Ag₆Cu₃AlIn₂ (C2/m); MACE-MPA-0 (machine-learned potential); cell volume per atom 17 Å3/atom
Zr₃PtNi₂Zn₃ (P6̄2m); r2SCAN; cell volume per atom 16 Å3/atom